formula	symmetry	case	functional	remark	result	expt.
gaseous TiH2F2⁺	-	doublet, rearranged, cation of: difluorodihydridotitanium	ωB97X-D3(BJ)	-	zero-point energy EZP 0.510 eV; lowest harmonic vibrational frequency 70 cm⁻¹; maximum harmonic vibrational wavenumber 4109 cm⁻¹	-
amorphous HfO2 film surface with an areal OH density of 6.7/nm²	-	reaction Hf(NEtMe)4 → HfC12H32N4(H)* (in which the surface's O-H bond parts, with what it took from the surface in brackets; Hf(NEtMe)4 = tetrakis(ethylmethylamido)hafnium) at a full inhibitor layer of acetylacetone (enol) (bound by Hacac + OH* → C5H7O2* + H2O; 3.3 per nm²), less one molecule per cell,, 1.19 nm² cell	HSE06-D3(BJ)//r2SCAN+rVV10	not checked against measurements; a product has no bond to the surface, and might desorb; one patch of a glass that a learned potential made	energy of the adsorbed products relative to the separated reactants 0.11 eV	-
ZrB2	#191	Co_Zr defect	r²SCAN	-	partial charge on cobalt from Bader analysis 0.68 e; magnetic moment on the Co atom 2.16 Bohr magnetons; V_rel -4.6 Å^3; d_min(Co-B) 2.52 Å; d_min(Co-Zr) 3.14 Å	-
gaseous PHCl2	-	name: dichlorophosphine	CCSD(T)//ωB97X-D3(BJ)	not checked against measurements	ionization energy (adiabatic) 9.66 eV; AEA 1.28 eV; vertical photodetachment energy of the anion 3.75 eV	-
N2(a) → 2 N(a) over Ir(211) predosed with F to 11.0 atoms/nm²	-	1.09 nm² cell	r2SCAN+rVV10//rev-vdW-DF2	the same calculation in rev-vdW-DF2 missed its lab check on clean surfaces' barriers; the barrier may be too high, as the path starts above the reactants' lowest state; the layer rearranges into a higher form than its reference, and a lower one may exist	Ea,app (from the gas-phase reactant) 1.65 eV; coverage-induced shift of the transition-state energy from its clean-surface value, both relative to the gas phase 1.29 eV	-
clean (110) facet of Mo	-	MoCl5 adsorbed on a full inhibitor layer of ethanol (bound by EtOH → C2H5O* + ½ H2; 5.9 per nm²), 1.54 nm² cell, gas at 10 Pa	transition-state theory on optB88-vdW//r2SCAN+rVV10	not checked against measurements; the adsorbed precursor is ionized, so this holds only at about one per cell; with estimated vibrations	log10 θeq of the intact molecule at 400 °C, neglecting reactions 0.0	-
isolated Ru atom on defective free-standing ML 1T-PtSe2 (one V_Se, upper Se sublayer)	-	where it lands from below	r2SCAN+rVV10	the spin state depends on the k-mesh	Ru magnetic moment (Hirshfeld) 2.46 Bohr magnetons; total magnetisation 4 Bohr magnetons	-
diamond cubic Si	Fd-3m	interstitial Nb, in its lowest form at each charge	HSE06	-	(0/−1) level relative to the valence band maximum 0.94 eV; pressure coefficient of the energy separation from the VBM up to the (0/-1) level -16 meV/GPa; d[EC − ε(0/-1)]/dP -1 meV/GPa	Si (Fd-3m): defect level below the conduction band = 0.28 eV (single crystal, for Nb, acceptor, interstitial, DLTS)